DFT results

Within r2SCAN, Bi$_2$As$_2$Se$_3$O$_4$ (Amm2) (remark: doubtful: the gap is so narrow that the bands may be inverted) is found to have an electron effective mass m* of 0.37 m0.

Within PBEsol, Lu2Sc2Cu4O4SeS3 (I4mm) is found to have an electron effective mass m* of 0.31 m0.